Simulation summary

At the r2SCAN level, Ba2Pt4AuSn3 (P-4m2) shows a density of states at the Fermi level of 0.49 per eV per atom. According to r2SCAN, Ir₂In₂B (Immm) has a Fermi-level DOS projected onto Ir 5d orbitals (per eV per Ir atom) of 0.37, a Fermi-level DOS projected onto In 5s orbitals (per eV per In atom) of 0.072, a Fermi-level DOS projected onto In 5p orbitals (per eV per In atom) of 0.17 and a Fermi-level DOS projected onto B 2p orbitals (per eV per B atom) of 0.077. At the r2SCAN level, V3PdAg (I4mm) (remark: metallic, and in good metals electrons carry most of the heat) shows a K/G of 2.86, a compressional wave velocity of 4.93 km/s, a transverse elastic wave velocity vt of 2.41 km/s, an average sound velocity of 2.70 km/s, a θ_Debye of 329 K and an amorphous limit of the lattice thermal conductivity of 0.90 W/mK. At the r2SCAN level, Ca5GaGe2 (I4/mcm) shows a mean Ca Bader volume of 17.0 Å3, a mean Ga Bader volume of 61.4 Å3 and a mean Ge Bader volume of 39.5 Å3. At the r2SCAN level, RbPb₂P₅O₁₅ (Pc) shows a convex hull distance ΔE_hull of 10 meV per atom, an atomization energy per atom of 5.10 eV per atom, a density of 4.51 g/cm^3 and a DFT+SOC formation energy of -2.206 eV per atom. According to r2SCAN with spin–orbit coupling, Rb₂KMg₂H₇ (I4/mmm) has a spin-splitting energy ΔE (VB) of 0.00 meV, a VB spin-splitting coefficient α of 0.00 eV Å, a conduction-band spin splitting of 0.00 meV and a spin-splitting strength α in the conduction band of 0.00 eV Å. At the r2SCAN level, Ba₂PdH₄ (Pnma) shows a CBM effective mass of 0.95 m_e. According to r2SCAN, Hf4InGaC2 (P-6m2) has an ωp of 4.11 eV, an rms Fermi velocity ⟨v_F²⟩^(1/2) of 6.63 ×10⁵ m/s, a ρ0λ product of 20.0 ×10⁻¹⁶ Ω m², a minimum plasma energy ħω_p of 1.63 eV, a largest principal plasma frequency of 4.90 eV and a resistivity–mean free path product along the best axis of 14.4 ×10⁻¹⁶ Ω m². According to r2SCAN, Pt₅SiBi (P4/mmm) has an optical dielectric constant (real part, 633 nm) of 2.6 and an imaginary permittivity ε″ at 633 nm of 34. At the r2SCAN+rVV10 shifted to the HSE06 gap level, C17H14N2O2 (P-1) shows an energy at which direct absorption first reaches 1 per micrometre of 3.50 eV, a calculated E_onset − Eg of 0.03 eV, an energy at which direct absorption first reaches 10 per micrometre of 3.61 eV, a direct optical absorption coefficient α at λ = 589 nm of 0.00 per μm and a maximum theoretical PV efficiency for a 0.5-micrometer-thick absorber (direct absorption only) of 1.2 %. At the r2SCAN level, V₅Mn₄Pd (P4/mmm) (remark: metallic, and in good metals electrons carry most of the heat) shows a K/G of 1.52, a compressional wave velocity of 5.15 km/s, a transverse elastic wave velocity vt of 3.05 km/s, an average sound velocity of 3.38 km/s, a θ_Debye of 422 K and an amorphous limit of the lattice thermal conductivity of 1.1 W/mK. According to r2SCAN, La₂AgZn₂ (C2/m) has a formation energy from the elements of -0.32 eV per atom.